Computed values

At the PBE0-D3(BJ)//ωB97X-D3(BJ) level, the gas-phase dissociative electron attachment e⁻ + BH(NHMe)2 → B(NHMe)2 + H⁻ (remark: not checked against measurements) shows a reaction threshold energy from thermochemistry at 0 K of 3.80 eV.
At the ωB97M-V//r2SCAN+rVV10 level, HfF₄/a-SiO₂ with 4.1 surface OH groups per nm² (molecular adsorbate, areal density 0.69 nm⁻²) (remark: the same calculation in r2SCAN+rVV10 missed its lab check; one small patch, and a learned potential made the glass; the surface is metastable, as it has a lower form) shows an adsorption energy (negative if bound) of -1.63 eV.